First-principles data

Compound & Space group & Functional & Result \\
\hline
La6NO5 & C2/m, no. 12 & r²SCAN & CIELAB lightness L* 85; redness (a*) -11; yellowness (b*) 65; metric chroma C*ab 66 \\
NbRu4Y3 & P4/mmm, no. 123 & r²SCAN & ε″ (interband, 3 eV) 19; ε″ (interband, 5 eV) 12 \\